Computed values

DFT (LDA) run on zb-GaN:Mg,Mo with Mg on 25% and Mo on 8.33% of cation sites, fully relaxed, single Ga32Mg12Mo4N48 SQS (remark: not checked against measurements) finished: unit-cell edge length a = 4.530 Å
hybrid DFT (HSE06) run on h-boron nitride, B-on-N antisite, at the measured lattice, charge -1, spin 1/2, about C3v symmetry, nucleus: B with 2 N at 1.46 Å and 1 B at 1.57 Å, 1.57 Å from the atom with the most spin, mean of 3 alike (remark: in a test radical the isotropic part was over 25% off the all-electron value) finished: isotropic ¹¹B hyperfine coupling constant = -13.8 MHz, b(¹¹B) (A∥ = a + 2b) = 5.63 MHz
RPBE ΔSCF on r2SCAN+rVV10 geometries run on clean Mo(110) surface, O atom (bonded to C; one of 3 alike) of intact adsorbed Cr(CO)6, coverage 0.89 × 10¹⁴ cm⁻² (remark: not checked against measurements; a charge-transfer final state, so the main line may lie higher) finished: ΔBE(O 1s) vs. O bonded to C in Cr(CO)6(g) (adsorbate-free surface work function Φ added) = -2.53 eV
r2SCAN+rVV10 run on Si22C22O33H66 model of organosilicate glass (SiCOH) with a methyl-to-silicon ratio of 1, one Cl2 molecule, site of lowest insertion energy in one supercell, nearest atom of the unperturbed glass 2.24 Å from its center, tightest contact Cl–O 2.68 Å, thermal motion neglected (remark: the glass is a bond-switching model; for the intact gas, which may also react with the glass) finished: highest harmonic frequency of the guest (host atoms fixed) = 510 cm^-1, 2nd highest guest harmonic frequency in the frozen-host approximation = 140 cm^-1, 3rd highest guest harmonic frequency in the frozen-host approximation = 110 cm^-1, 4th highest guest harmonic frequency in the frozen-host approximation = 90 cm^-1, 5th highest guest harmonic frequency in the frozen-host approximation = 70 cm^-1, 6th highest guest harmonic frequency in the frozen-host approximation = 60 cm^-1
r2SCAN on HSE06 geometries run on monoclinic zirconia, Ge–Ge complex (Ge_Zr–Ge_Zr), charge +1, spin 1/2, about Ci symmetry, nucleus: Zr with 7 O at 2.03 to 2.44 Å, 3.92 Å from the atom with the most spin, mean of 2 alike finished: quadrupolar coupling constant of ⁹¹Zr = -38.5 MHz, ∫(ρ↑ − ρ↓) dV over the atom's Voronoi cell = 0.000 electrons
r2SCAN+rVV10 on r2SCAN geometries run on excess Rh atom in non-crystalline Al3O3N, q = +1 e, averaged over the simulation cells (remark: not checked against measurements; a learned potential made the glass) finished: barrier for 10 Å migration out of its deepest site = 2.70 eV
PBE0-D3(BJ)//ωB97X-D3(BJ) run on gas-phase dissociative ionization e⁻ + La(NH2)(OEt)2 → La(NH2)(OEt)⁺ + OEt + 2 e⁻ (remark: not checked against measurements; a structure keeps a stray imaginary mode) finished: thermochemical threshold Eth(0 K) = 9.21 eV
hybrid DFT (HSE06) run on bixbyite In2O3 (Ia-3), N on O's site next to Si on In's site, in its lowest form at each charge (remark: the supercell may bias an open shell's anisotropy; not checked against measurements) finished: shift of the defect formation energy on -1.5% hydrostatic volume change, q = +3, Fermi level pinned at the valence band maximum = -3 meV, shift of the defect formation energy on +1.5% hydrostatic volume change, q = +3, Fermi level pinned at the valence band maximum = -11 meV, strain-induced change in formation energy of the defect in charge state +3 with the Fermi level at the valence band maximum, most favourable orientation, (001) biaxial strain of -2% = -147 meV, strain-induced change in formation energy of the defect in charge state +3 with the Fermi level at the valence band maximum, most favourable orientation, (001) biaxial strain of +2% = -72 meV, strain-induced shift in formation energy for the lowest-energy defect orientation, uniaxial stress along [110], -1% strain, q = +3, EF = E_VBM = -60 meV, strain-induced shift in formation energy for the lowest-energy defect orientation, uniaxial stress along [110], +1% strain, q = +3, EF = E_VBM = -57 meV